First-principles data

compound & symmetry & case & functional & remark & result \\
\hline
Nb2Rh2InSb & I-42d & - & PBEsol & doubtful: the gap is so narrow that the bands may be inverted & orientationally averaged effective hole mass (harmonic average) 0.245 m₀ \\
Hf3B2 & P4/mbm & - & r2SCAN & - & theoretical energy band gap 0.00 eV \\
monoclinic copper germanium sulfide & - & - & HSE06 & - & optical transition energy (median) 4.744 eV \\
Fe6Mn3PdNi2 & P4/mmm & - & PBEsol & doubtful & bulk modulus K 196 GPa \\
WCo7 & I4/mmm & - & PET-OMat-S (machine-learned potential) & - & bulk modulus K 190 GPa \\
AgAlSnS4 & C2 & - & rSCAN & doubtful: it includes the strain energy of another functional's geometry & formation energy per atom -0.66 eV per atom \\
V4CdO10 & Amm2 & [001] axis strained uniaxially by +0.75% & PBEsol & - & DOS within ~0.4 eV of EF 0.244 states/eV per atom; electron spin polarization in an energy window around EF 83.23 %; largest atomic spin magnetic moment 0.546 Bohr magnetons; E_strained − E_unstrained 0.117 meV atom⁻¹; σ (uniaxial, tension positive) 0.380 GPa \\
Au2GeO3 & Cc & - & r2SCAN & doubtful & orientationally averaged effective hole mass (harmonic average) 2.248 m₀ \\